{"compound": "Rb2PbO2", "space_group": "P-1, #2", "method": "r²SCAN+rVV10", "single-crystal elastic constant C11 [GPa]": 54.1, "single-crystal elastic constant C12 [GPa]": 15.8, "single-crystal elastic constant C13 [GPa]": 20.7, "single-crystal elastic constant C22 [GPa]": 34.6, "single-crystal elastic constant C23 [GPa]": 14.2, "single-crystal elastic constant C33 [GPa]": 35.6}
{"compound": "PtCu", "space_group": "P-6m2, #187", "method": "DFT (r2SCAN)", "shear modulus of elasticity [GPa]": 77.1, "elastic modulus (E) [GPa]": 207, "Poisson ratio (ν)": 0.34, "ρ [g/cm^3]": 15.7, "bulk modulus B [GPa]": 216, "universal elastic anisotropy index": 0.68, "observed": "PtCu (hongshiite, R-3m): density = 15.63 g/cm³"}
{"compound": "(NH4)2HPO3·H2O", "space_group": "P2_1/c, #14", "method": "r²SCAN+rVV10 shifted to the HSE06 gap", "refractive index along the a axis at 589 nm": 1.49, "refractive index for 589 nm light polarised parallel to the b-axis": 1.50, "n(589 nm, E ⊥ ab)": 1.51}
{"compound": "ζ-V4C3", "method": "DFT (r2SCAN)", "L* (CIELAB colour)": 80, "CIE 1976 a* coordinate": 0.00, "b* coordinate in CIELAB colour space": 6, "C*ab": 6}
{"compound": "La5Rh2Pd2", "space_group": "Cmce, #64", "method": "DFT (r2SCAN)", "L* (CIELAB colour)": 78, "CIE 1976 a* coordinate": 1, "b* coordinate in CIELAB colour space": 2, "C*ab": 2}
{"compound": "CrPSe3", "space_group": "Pnma", "method": "r²SCAN+rVV10", "magnetic ordering temperature in the mean-field approximation [K]": 204, "asymptotic Curie temperature [K]": 204, "spin-wave bandwidth [meV]": 54}
{"compound": "Ca2Cu2US5", "space_group": "C2/m, #12", "method": "DFT (r2SCAN)", "hole effective mass along the b axis [m_0]": 1.1}
{"compound": "SrPdPt3B", "space_group": "P6/mmm", "method": "DFT (r2SCAN)", "Pd-site Vzz [×10²¹ V/m²]": -6.40, "asymmetry parameter of the electric field gradient at Pd": 0.00, "modulus of the palladium nuclear quadrupole coupling e²Qq/h [MHz]": 102, "highest nuclear quadrupole resonance frequency of palladium [MHz]": 30.6, "B-site Vzz [×10²¹ V/m²]": -0.47, "asymmetry parameter of the electric field gradient at B": 0.00}
{"compound": "LiGdCu2F8", "space_group": "I422, #97", "method": "r²SCAN+U", "nearest-neighbour Cu–F distance [Å]": 1.90, "nearest-neighbour Gd–F distance [Å]": 2.30, "nearest-neighbour Li–F distance [Å]": 2.30}
{"compound": "CaPd2In7", "space_group": "I4/mmm, #139", "method": "DFT (r2SCAN)", "single-crystal elastic constant C11 [GPa]": 114, "single-crystal elastic constant C12 [GPa]": 31.6, "single-crystal elastic constant C13 [GPa]": 47.4, "single-crystal elastic constant C33 [GPa]": 105, "single-crystal elastic constant C44 [GPa]": 27.3, "single-crystal elastic constant C66 [GPa]": 29.2}
{"compound": "Sc3Pd5In", "space_group": "P6_3/mcm, #193", "method": "DFT (r2SCAN)", "modulus of the indium nuclear quadrupole coupling e²Qq/h [MHz]": 21.6, "highest nuclear quadrupole resonance frequency of indium [MHz]": 3.61}
{"compound": "RbAcSiO4", "space_group": "P2_1/m, #11", "method": "DFT (r2SCAN)", "Rb-site Vzz [×10²¹ V/m²]": 4.34, "asymmetry parameter of the electric field gradient at Rb": 0.29, "modulus of the rubidium nuclear quadrupole coupling e²Qq/h [MHz]": 14.0, "highest nuclear quadrupole resonance frequency of rubidium [MHz]": 7.11, "Ac-site Vzz [×10²¹ V/m²]": -26.7, "asymmetry parameter of the electric field gradient at Ac": 0.41}
{"compound": "HfCo4Zn", "space_group": "F-43m, #216", "method": "DFT (r2SCAN)", "interband ε2 at 0.5 eV": 85, "interband ε2 at 0.75 eV": 81, "interband ε2 at 1 eV": 56, "interband ε2 at 1.25 eV": 37, "interband ε2 at 1.5 eV": 23, "interband ε2 at 2 eV": 22}
{"compound": "BaNi4As2", "space_group": "R-3m, #166", "method": "DFT (r2SCAN)", "interband ε2 at 3 eV": 7.3, "interband ε2 at 5 eV": 7.7}
{"compound": "ScPtIn5", "space_group": "P4/mmm, #123", "method": "DFT (r2SCAN)", "interband ε2 at 3 eV": 17, "interband ε2 at 5 eV": 5.1}
{"compound": "YMo3B7", "space_group": "Pnma, #62", "method": "DFT (r2SCAN)", "single-crystal elastic constant C11 [GPa]": 553, "single-crystal elastic constant C12 [GPa]": 100, "single-crystal elastic constant C13 [GPa]": 167, "single-crystal elastic constant C22 [GPa]": 588, "single-crystal elastic constant C23 [GPa]": 129, "single-crystal elastic constant C33 [GPa]": 449}